First-principles data

According to SCAN, CuO (copper oxide) [#131] (+2.4% axial strain along [001] at fixed cross-section) has a mean density of states in a window of roughly ±0.2 eV centred on EF of 0.547 states/eV per atom and an average Fermi velocity of 3.029 10⁵ m/s.
At the r2SCAN+SOC level, TiMoN [P4/nmm] shows a mean density of states in a window of roughly ±0.2 eV centred on EF of 0.559 states/eV per atom.
According to DFT (PBEsol), the Fe-Ni compound Fe3Ni2 [#12] has a mean density of states in a window of roughly ±0.2 eV centred on EF of 1.152 states/eV per atom, a spin polarization around the Fermi energy of -40.77 % and a largest atomic spin magnetic moment of 2.533 Bohr magnetons. In the lab, Fe0.6Ni0.4 (alloy, Fm-3m) shows an ordered moment of 2.44 μB (polycrystal, for Fe, 298 K, disordered, neutron scattering).
At the r2SCAN meta-GGA level, Sc2SnSe (scandium tin selenide) [#166] (remark: doubtful: it relaxed to a cell whose proportions differ from the given one's by over 8%) shows a mean density of states in a window of roughly ±0.2 eV centred on EF of 0.348 states/eV per atom and an average Fermi velocity of 4.504 10⁵ m/s.